formula; space group; functional; maximum atomic magnetic moment μ_max [μB]; magnetic polarization J [T]; Fermi-level spin polarization magnitude [%]; ferromagnetic stabilization energy relative to the lowest competing magnetic order [meV per magnetic atom]
Pt2CoSi; Fmmm; DFT (r2SCAN); 1.58; 0.00; 0.0; -23